Simulation summary

Crystal & Symmetry & Functional & Remark & Top optical phonon [cm-1] \\
\hline
HfTiC & R3m & GGA-PBEsol & without LO-TO splitting & 616 \\
half-Heusler ZnLiAs & F-43m & PET-OMAD-S (machine-learned potential) & without LO-TO splitting & 328 \\
Al2GaNSb2 & Cm & PET-MAD-S 1.6 (machine-learned potential) & without LO-TO splitting & 639 \\
L12 Cu3Pt & - & MEAM (force field) & without LO-TO splitting & 201 \\